At the HISS level, N on O's site near the interface of amorphous Al2O3 on amorphous InGaZn4O7 (6.4 Å into the amorphous InGaZn4O7 from interface 1, at a site bonded to 1 Ga + 1 In + 2 Zn) (remark: one site in one model; a nearby site is lower; a lower state of another sort isn't counted; includes a wider rearrangement of the stack; not converged with the cell's size; the same calculation in HSE06 missed its lab check) shows a +5/+2 CTL referenced to the VBM of amorphous InGaZn<sub>4</sub>O<sub>7</sub> of 1.76 eV. At the r2SCAN level, near-interface Zn_Hf in an a-HfO<sub>2</sub>/a-InGaZn<sub>4</sub>O<sub>7</sub> stack (1.7 Å into the amorphous HfO2 from interface 1, at a site bonded to 7 O) (remark: one site in one model; the glass itself may hold the carrier; includes a wider rearrangement of the stack; the same calculation in HSE06 missed its lab check) shows a -1/-2 CTL referenced to the VBM of amorphous InGaZn<sub>4</sub>O<sub>7</sub> of 0.28 eV.